Simulation summary

When the (100) surface of SrCdAl$_{3}$ intermetallic (I4mm, #107) is calculated with r²SCAN, the work function Φ is 3.64 eV.